First-principles data

Within r2SCAN ΔSCF, the Be(Ga)–As(Ga) complex in gallium arsenide (charge -1, atom: As with 1 Be at 2.29 Å and 3 Ga at 2.45 Å, 2.3 Å from the defect) (remark: such values missed their lab check; one k-point can split like atoms by about 0.3 eV) is found to have a core-level As 3d binding-energy shift (relative to the perfect crystal) of -0.44 eV, an initial-state part of the As 3d shift (relative to the perfect crystal) of -0.47 eV and a final-state (screening) part of the As 3d shift (relative to the perfect crystal) of 0.03 eV.

Within rev-vdW-DF2, the reaction Ru(dmbd)(CO)* → Ru(CO)* + dmbd* on Al/Ru-terminated RuAl(110) (dmbd: 2,3-dimethylbutadiene) (remark: this method missed its lab check; close to its periodic image, so may depend on the cell's size) is found to have an activation barrier from the adsorbed reactant of 1.00 eV.

CCCHCCC* → CCHCC* + C2* on the Al/Ir-terminated IrAl(110) surface with 15.6 preadsorbed Al atoms/nm² (1.02 nm² cell) was studied in harmonic transition-state theory on r2SCAN+rVV10//rev-vdW-DF2 (remark: the same calculation in rev-vdW-DF2 missed its lab check on clean surfaces' barriers; the surface itself rearranges; an adsorbed state may be short-lived; the barrier may be too high, as the path starts above the reactants' lowest state), where its log10 of the forward rate constant in s⁻¹ (200 °C) equals -3.6, its log10 of the forward rate constant in s⁻¹ (300 °C) equals -0.6, its log10 of the forward rate constant in s⁻¹ (400 °C) equals 1.5 and its log10 of the backward rate constant in s⁻¹ (300 °C, per site at unit coverages) equals -1.5.

Within LAK on r2SCAN geometries, an O atom (bonded to 2 In, 1 Ga and 1 Zn; 3.26 Å from the defect) at interstitial H (charge -1; as a hydroxyl; nearest metals Zn at 2.3 Å, Zn at 2.6 Å, In at 2.7 Å, In at 2.9 Å and In at 2.9 Å) in amorphous oxide with a metal composition of In:Ga:Zn = 5:1:6 (remark: such values missed their lab check; a learned potential made the glass; it may ionize in a larger cell; metals trap two of the electrons, and in HSE06 such forms are almost never as stable as charge +1; includes a lasting rearrangement of the glass) is found to have a quadrupole coupling C_Q of ¹⁷O of -2.85 MHz.